Calculated properties

| formula | symmetry | method | volume [Å³ per atom] |
|---|---|---|---|
| HfSiO | No. 129 | DFT (PBEsol) | 12.7 |